Computed values

Q: What does rev-vdW-DF2 give for the band of the antisymmetric Si-O stretch of O bonded to two Si (one mode per cell) at the reacting site before the step O-SiMe3* + MgCp2 → O-Mg(C5H5)* + Si(C5H5)Me3 (earlier: SiMe3(NMe2) binds at O-H and loses NMe2 as HNMe2) on OH-terminated α-cristobalite SiO2(101) with 4.9 single Si-OH groups per nm² (1.6 nm² cell)?
A: The average length of the stretching bonds is 1.640 Å.